First-principles data

compound & symmetry & functional & mean Bader atomic volume of calcium [Å^3] & mean Bader atomic volume of copper [Å^3] & mean Bader atomic volume of nickel [Å^3] & mean Bader atomic volume of phosphorus [Å^3] & mean Bader atomic volume of oxygen [Å^3] \\
\hline
monoclinic Ca$_3$CuNi$_2$(PO$_4$)$_4$ & C2/c & r2SCAN+U & 12.2 & 11.3 & 9.6 & 2.8 & 15.0 \\